Computed values

ordered GaAs$_{0.4}$Sb$_{0.6}$ [I-4m2] by hybrid DFT (HSE06) => calculated energy band gap 0.71 eV
Nb$_{5}$Mn [P4/mmm] by r2SCAN+SOC => N(E) within ~0.4 eV of E$_{F}$ 0.938 states/eV per atom